DFT results

[r2SCAN] tantalum (Ta) (space group No. 229), fully relaxed (110)[1-10] shear deformation: strain normal to the plane (at 1.4% shear strain) = 0.0 %, strain normal to the plane (at 3.5% shear strain) = 0.0 %, strain normal to the plane (at 7% shear strain) = 0.1 %, strain normal to the plane (at 8.8% shear strain) = 0.1 %, strain normal to the plane (at 9.6% shear strain) = 0.1 %, strain normal to the plane (at 10.5% shear strain) = 0.0 %
[r2SCAN] gallium arsenide (GaAs) (space group No. 216), ordered alloy with zinc at a site fraction x = 1/8 on the gallium sublattice, Ga7ZnAs8 (F-43m), uncharged cell, pure shear stress on (111) along [11-2], other stresses zero: strain normal to the plane (at 1.4% shear strain) = 0.0 %, strain normal to the plane (at 3.5% shear strain) = 0.0 %, strain normal to the plane (at 7% shear strain) = -0.1 %, strain normal to the plane (at 10.5% shear strain) = -0.1 %, strain normal to the plane (at 14% shear strain) = -0.2 %, strain normal to the plane (at 17.5% shear strain) = -0.2 %
[r2SCAN] silicon carbide (SiC) (space group No. 186), 4H, relaxed (pure) shear in the (11-22)[11-2-3] system: strain normal to the plane (at 35% shear strain) = 16.5 %
[r2SCAN] palladium (Pd) (space group No. 225), fully relaxed (111)[11-2] shear deformation (remark: a lower, probably false magnetic state was set aside): strain normal to the plane (at 1.4% shear strain) = 0.0 %, strain normal to the plane (at 3.5% shear strain) = 0.1 %, strain normal to the plane (at 5.2% shear strain) = 0.2 %, strain normal to the plane (at 7% shear strain) = 0.2 %, strain normal to the plane (at 10.5% shear strain) = 0.3 %, strain normal to the plane (at 14% shear strain) = 0.4 %